DFT results

[PBE0-D3(BJ)//ωB97X-D3(BJ)] gas-phase dissociation Ir(MeCp)(C2H4) → Ir(C2H4) + MeCp (remark: not checked against measurements): 0 K bond dissociation energy = 3.92 eV
[rev-vdW-DF2] Ni(cyclo[C(CHCH3)CHCHCHCH]) adsorbed on Ni(111): sum of net atomic Bader charges over the adsorbate = -0.30 e, work function change upon adsorption at one adsorbate per 0.85 nm² = -1.38 eV, maximum harmonic vibrational wavenumber of the adsorbate = 3083 cm⁻¹
[r2SCAN + a Boltzmann size-effect model] TiN (titanium nitride), (001) top surface, current in that plane and perpendicular to [110], single crystal with fully diffuse surfaces (remark: not checked against measurements; its bulk resistivity comes from a calculation that missed its lab check): resistivity of a 5 nm wide square wire at 295 K = 28.3 μΩ cm, resistivity of a 10 nm wide square wire at 295 K = 21.9 μΩ cm, resistivity of a 20 nm wide square wire at 295 K = 19.0 μΩ cm
[transition-state theory on r2SCAN+rVV10] non-crystalline SiCN hydrogenated to 39 at.% H (cell formula Si36N22C28H54), reaction Si-N + H2O → Si-OH + H-N of one molecule with one Si-N bond, at one 1.72 Å bond picked as typical, with the attacked Si bonded to 3 N and 1 C, and the leaving N to 1 H and 2 Si at angles of 118° and 128° to the bond (remark: not checked against measurements; the glass is a bond-switching model; other bonds change too; may be several orders of magnitude too high; rough, as the saddle's unstable mode wasn't resolved; leaves out any barrier to the bond's final parting; no tunnelling or back reaction): log10 of the reaction rate constant k in s⁻¹ at 25 °C, starting from the molecular precursor state beside the bond = -22.3, base-10 logarithm of the per-bond reaction rate in s⁻¹ under equilibrium with the gas phase (p = 1 bar, T = 25 °C) = -24.8
[B2GP-PLYP-D3(BJ)//ωB97X-D3(BJ)] Br atom elimination from RuOBr upon gas-phase electron capture to leave the RuO⁻ anion (remark: not checked against measurements; a ground state's spin is unsure; spin-contaminated): minimum energy thermochemically required for the reaction at 0 K = 1.93 eV
[r2SCAN-D4//ωB97X-D3(BJ)] the gas-phase dissociative ionization e⁻ + IrH(PF3)4 → IrH(PF3)3⁺ + PF3 + 2 e⁻ (remark: not checked against measurements): minimum energy thermochemically required for the reaction at 0 K = 10.30 eV
[r2SCAN+rVV10] Si-rich a-SiN:H with 13 at.% H (Si52N56H16 model), reaction Si-H + HF → Si-F + H2 of one molecule with one Si-H bond, at one 1.47 Å bond picked for a low transition state, with the attacked Si bonded to 1 H and 3 N, and the leaving H to 1 Si (remark: barely checked against measurements; the glass is a bond-switching model; probably about 0.2 eV too low, to judge by coupled cluster on molecules; the highest of 2 saddles; the H passes by way of another atom): saddle-point energy (isolated molecule + pristine glass taken as zero) = 0.93 eV, reaction barrier measured from the molecule's most stable state beside the bond = 0.08 eV
[ωB97M-V//ωB97X-D3(BJ)] gas-phase DEA channel InO(OH) + e⁻ → InO + OH⁻ (remark: not checked against measurements): minimum energy thermochemically required for the reaction at 0 K = 1.16 eV